{"formula": "ScLuO3", "sg": "R-3c", "xc": "MACE-MPA-0 (machine-learned potential)", "remark": "without LO-TO splitting", "highest-frequency Γ mode without LO–TO splitting [1/cm]": 598}
{"formula": "TiRuO4", "sg": "P-421m", "case": "+1% biaxial strain in (100), no Poisson relaxation", "xc": "PBEsol", "average DOS within approximately ±0.4 eV of the Fermi level [states/eV per atom]": 0.513, "strain energy [meV/atom]": 3.180, "average in-plane normal stress (+ tensile, − compressive) [GPa]": 5.232}
{"formula": "Al2O3", "sg": "P3121", "xc": "vdW-DF-C09", "remark": "doubtful", "hole conductivity effective mass (directional harmonic mean) [mₑ]": 3.464}
{"formula": "SnGe5Se2Te4", "sg": "Cm", "case": "ε_[001] = -2%, uniaxial", "xc": "PET-OMat-S (machine-learned potential)", "strain energy [meV/atom]": 2.545, "uniaxial stress (tension positive) [GPa]": -1.552}
{"formula": "NiSi", "sg": "P63/mmc", "case": "started as NiAs type", "xc": "MACE-MPA-0 (machine-learned potential)", "ΔEf [eV/atom]": -0.40, "experimental value": "NiSi (Pnma): formation enthalpy -89.6 kJ/mol (298 K)"}
{"formula": "cubic antiperovskite Li3OCl", "case": "(111) biaxial strain, ε = +2.25%", "xc": "LDA", "theoretical electronic band gap [eV]": 4.57}
{"formula": "BaSrTi2O6", "sg": "Fm-3m", "case": "ε_[111] = -3%, uniaxial", "xc": "BLYP", "hole conductivity effective mass (directional harmonic mean) [mₑ]": 1.179}
{"formula": "C40 CrSi2", "case": "+2.4% strain along [0001], no Poisson relaxation", "xc": "GW (G₀W₀@PBE)", "theoretical electronic band gap [eV]": 0.50, "experimental value": "unstrained CrSi2 (C40, P6222): band gap 0.35 eV (single crystal)"}
{"formula": "V3Cr2C", "sg": "P4132", "xc": "PBE", "ΔEf [eV/atom]": -0.09}
{"formula": "YSc2InN4", "sg": "I-4m2", "case": "+1.5% biaxial strain in (001), no Poisson relaxation", "xc": "r2SCAN", "min. optical phonon freq. at Γ (imag. as negative) [1/cm]": 108.2}
{"formula": "NbAs", "sg": "I41md", "case": "at the lattice parameters of NbP", "xc": "PET-OMat-S (machine-learned potential)", "shear modulus (VRH average) [GPa]": 103.3, "VRH Young's modulus [GPa]": 272.5, "second-order elastic constant C11 [GPa]": 373.8, "second-order elastic constant C12 [GPa]": 242.6, "second-order elastic constant C13 [GPa]": 192.3, "second-order elastic constant C33 [GPa]": 298.4}
{"formula": "cubic ZrO2", "sg": "Fm-3m", "xc": "MACE-MPA-0 (machine-learned potential)", "min. optical phonon freq. at Γ (imag. as negative) [1/cm]": 180.4}